Simulation summary

crystal, space group, case, theory, result
Mn3WO6, R-3, -, "r2SCAN with the gap of HSE06, with independent particles", imaginary part of the film's refractive index at 248 nm 0.66; n_film(248 nm) 2.04
monoclinic LaN2, C2/c, -, r2SCAN, modulus of rigidity 45 GPa; modulus of elasticity in tension 119 GPa
CsGaS2-mC16, C2/c, -, "AMSET without the carriers' screening of phonons (r2SCAN's bands fitted to HSE06's, with spin-orbit coupling)", "fraction of electron scattering due to polar phonons in the pure crystal at 600 K 98 %; AMSET n-type PF_best/PF_worst at 600 K and the optimal doping for the best axis 11.3; n-type PF_max at 600 K (AMSET, best axis) 6.2 μW/(cm K²); electrical conductivity σ calculated with AMSET for 10¹⁹ cm⁻³ electron doping at 600 K 18 S/cm; electron drift mobility μ computed using AMSET at a carrier density of 10¹⁹ cm⁻³ and 600 K 11 cm² V⁻¹ s⁻¹"
AgCd, Pm-3m, (210) surface, r2SCAN, surface energy σ 0.9 J/m^2
trigonal BaAs2O6, P-31m, -, "PBEsol, with HSE06's band energies", "acoustic-phonon resistivity share ρac/ρ for electrons (nearest 5%) 0.00 %; electron momentum relaxation time 14 fs; mobility of electrons along the most favourable axis, calculated with full matrix elements 59 cm² V⁻¹ s⁻¹; abs(S) at ne = 10¹⁸ cm⁻³ (same model) 360 μV K⁻¹; electron density-of-states effective mass (HSE06) 0.47 mₑ; basal-plane electron mobility (tetragonal, trigonal or hexagonal crystal) 59 cm² V⁻¹ s⁻¹"
(001)-oriented tetragonal La2Hf2O5S2 surface, I4/mmm, -, r2SCAN, ionization potential (IP) 6.5 eV
(11-1)-oriented monoclinic Sc5O surface, C2/c, -, r2SCAN, surface energy σ 1.3 J/m^2
orthorhombic SiSe, Pmna, -, DD-RSH-CAM with spin-orbit coupling, theoretical band gap 1.6 eV